DFT results

Formula  Space group  Case  observed  Method  Remark  Theoretical energy gap [eV]
Sr₂In₂O₅  -  (100)-oriented slab, thickness ≈ 14 Å, indices referred to the ordered cell  -  HISS  -  3.29
Pt₆TeSe₅  R32, #155  -  -  mBEEF  -  0.00
ZrMoSi  Pnma, #62  (001) face, 8.2 Å thick film  -  HSE03  -  0.00
yttrium sesquiselenide  C2/c, #15  (010) face, 12.0 Å thick film  -  HSE06  -  2.79
Ba₂Y₂O₅  C2/m, #12  -  -  DD-RSH-CAM  -  5.60
LaIr₂GaGe  P4/nmm, #129  (100) face, 6.3 Å thick film  -  HSE06  -  0.00
ferric selenide  R3̄c, #167  -  -  HSE03  doubtful  0.20
Ag5Ga4  I4/mmm  (110) surface, 14.0 Å film  -  r2SCAN  -  0.00
Pd₂Au₅Ag₂  -  (001)-oriented slab, around 8 Å in thickness, indices relative to the ordered structure's axes, outermost Au exchanged for Cu  -  r2SCAN  -  0.00
CaHgSn  -  (10-10) film, about 8 Å thick, with Cd for the outermost Hg  -  r2SCAN  -  0.00
LaRhSn₂  Cmcm, #63  (001) face, 9.2 Å thick film  -  HSE12  -  0.00
chromium diarsenide  Cmc2₁, #36  (010) face, 5.7 Å thick film  -  PBEsol+DMFT  -  0.00
V₂WMo₂  R3̄m, #166  (101̄1) face, 7.2 Å thick film  -  r²SCAN+rVV10  -  0.00
neodymium mononitride  Fm3̄m, #225  (110) face, 8.8 Å thick film  -  LDA  -  0.00
Ir₃Sn₄  -  (101̄1)-oriented slab, thickness ~7 Å, Pb replacing the outermost Sn atoms  -  BEEF-vdW  -  0.00
Ge₂Si  P3̄m1, #164  (101̄0) face, film thickness: 6.8 Å, termination: H  -  PBEsol  -  1.40
cobalt digermanide  -  (100)-oriented slab, around 7 Å in thickness  -  r2SCAN  -  0.00
RbMgRhCl₆  P312, #149  (112̄0) face, 6.2 Å thick film  -  HISS  -  3.40
BaMgZn2Ga2  P-3m1  (11-20) surface, 6.6 Å film  -  HSE12s  -  0.00
TiV₅Pd₃  Fmm2, #42  -  -  HSEsol  -  0.00
TiIr  Cmcm  -  TiIr (phase not stated): band gap 0 eV (a metal, no gap)  PBEsol  -  0.00
NbPtS3Se  Pm  -  -  rVV10  -  0.00
titanium monofluoride  R3̄m, #166  two-dimensional (2D) nanosheet, 4 ML  -  PBEsol+DMFT  -  0.00
Sr₄PbSe₅  I4/m, #87  -  -  HSE06  -  2.74